Calculated properties

K2TiO3 in Cmcm
functional: DFT-HSE06
static dielectric constant: 14.8

HgBeTe2 in I-42d
functional: DFT-r2SCAN
static dielectric constant: 15.1